Fr2Li2GeO4 (P-1) was studied in r2SCAN meta-GGA, where its nearest neighbours (Ge–O) equals 1.74 Å, its nearest neighbours (Li–O) equals 1.89 Å and its nearest neighbours (Fr–O) equals 2.96 Å.
Within r2SCAN meta-GGA, TiCuAuGa (F-43m) is found to have a nearest neighbours (Cu–Au) of 2.69 Å, a nearest neighbours (Ti–Au) of 2.69 Å and a nearest neighbours (Ti–Ga) of 2.69 Å.
MgPd2Si (Cmcm) was studied in r2SCAN meta-GGA, where its permittivity at 633 nm (ε1) equals -5.5 and its permittivity at 633 nm (ε2) equals 20.
trolleite (Al4(PO4)3(OH)3) was studied in r2SCAN shifted to the HSE06 gap, where its onset of direct absorption at 1 per μm equals 8.72 eV, its calculated onset above band gap equals 0.96 eV, its onset of direct absorption at 10 per μm equals 9.53 eV, its direct absorption at 589 nm equals 0.00 per μm and its efficiency of an ideal solar cell 0.5 μm thick by direct absorption equals 0.0 %.
Within r2SCAN+rVV10, SrSn2Sb (P4/mmm) is found to have a states at the Fermi level of 0.54 per eV per atom.
Within r2SCAN meta-GGA, Nb4Fe2In5 intermetallic (P2/m) is found to have a volume of 18.7 Å³/atom.
CsAs2Se3 (Pnma) was studied in r2SCAN meta-GGA, where its r2SCAN gap without the coupling equals 1.70 eV.
Within r2SCAN+U, bismuth iron tin oxide (BiFe2SnO6) (P1) is found to have a shear modulus of 56.8 GPa, a Young's modulus of 151 GPa, a Poisson ratio of 0.33, a density of 7.23 g/cm³, a hydrostatic bulk modulus of 145 GPa and a universal anisotropy index of 0.33.
C12H10CuN2O6 (Cc) was studied in r2SCAN+rVV10, where its electron effective mass equals 21.00 m_e.
C13H10N4O (P-1) was studied in r2SCAN+rVV10, where its hole mass (at 15° from [1−10]) equals 6.3 m_e.
Y6Ru5Pt (Immm) was studied in r2SCAN meta-GGA, where its elastic constant (C11) equals 185 GPa, its elastic constant (C12) equals 77.0 GPa, its elastic constant (C13) equals 98.7 GPa, its elastic constant (C22) equals 207 GPa, its elastic constant (C23) equals 76.8 GPa and its elastic constant (C33) equals 186 GPa.
SrP5 (Pnma) was studied in r2SCAN meta-GGA, where its sunlight absorbed by an opaque piece equals 63 %, its daylight through a 10 nm film equals 39 %, its width of hyperbolic range equals 0.45 eV and its mean interband ε2 from 800 to 2500 nm equals 7.9.
Ti4IrAg intermetallic (P4/mmm) was studied in r2SCAN meta-GGA, where its interband ε2 (0.5 eV) equals 24, its interband ε2 (0.75 eV) equals 53, its interband ε2 (1 eV) equals 38, its interband ε2 (1.25 eV) equals 32, its interband ε2 (1.5 eV) equals 42 and its interband ε2 (2 eV) equals 26.
Within r2SCAN meta-GGA, Ba3CdRu2O9 (P63/mmc) is found to have a formation energy of -2.08 eV/atom.
Within r2SCAN meta-GGA, Ca2MgPd3Ga4 intermetallic (P-4m2) is found to have a permittivity at 633 nm (ε1) of -15 and a permittivity at 633 nm (ε2) of 8.2.
Within r2SCAN meta-GGA, ZrPd2Cd (Fm-3m) is found to have an interband ε2 (0.5 eV) of 97, an interband ε2 (0.75 eV) of 55, an interband ε2 (1 eV) of 14, an interband ε2 (1.25 eV) of 6.4, an interband ε2 (1.5 eV) of 4.9 and an interband ε2 (2 eV) of 9.0.
Within r2SCAN meta-GGA, LaZrTaIr2 intermetallic (I-4m2) is found to have a states at the Fermi level per eV per atom of its element (La 5d) of 0.76, a states at the Fermi level per eV per atom of its element (La 4f) of 0.066, a states at the Fermi level per eV per atom of its element (Zr 4d) of 0.49, a states at the Fermi level per eV per atom of its element (Ta 5d) of 0.59 and a states at the Fermi level per eV per atom of its element (Ir 5d) of 0.18.
Within r2SCAN+U, calcium iron oxide (Ca2Fe22O33) (P1) is found to have an elastic constant (C44) of 69.3 GPa, an elastic constant (C55) of 66.7 GPa, an elastic constant (C66) of 64.1 GPa, an elastic constant (C14) of -7.7 GPa, an elastic constant (C15) of 0.4 GPa and an elastic constant (C16) of -0.5 GPa.
Within r2SCAN meta-GGA, palladium platinum arsenide (Pd2PtAs) (Cmcm) is found to have a permittivity at 633 nm (ε1) of -3.5 and a permittivity at 633 nm (ε2) of 19.
Within r2SCAN+U, V3O4F2 (Pmn21) is found to have an other spins edge below the valence band top of 2.36 eV and an other spins edge above the conduction band bottom of 1.26 eV.
bismuth zinc selenide (Bi2ZnSe4) (C2/m) was studied in r2SCAN+rVV10, where its band centre from the valence band top (filled shells, Se 4p) equals -2.32 eV.
Within r2SCAN meta-GGA, Y2Pd5Ga intermetallic (I4mm) is found to have a volume of 17.9 Å³/atom.
LiSrBrCl2 (P21/m) was studied in r2SCAN+rVV10, where its mean Bader basin volume (Li) equals 3.8 Å³, its mean Bader basin volume (Sr) equals 19.1 Å³, its mean Bader basin volume (Br) equals 41.3 Å³ and its mean Bader basin volume (Cl) equals 33.9 Å³.
Na6GeBr8 (Fm-3m) was studied in r2SCAN+rVV10, where its volume equals 27.1 Å³/atom.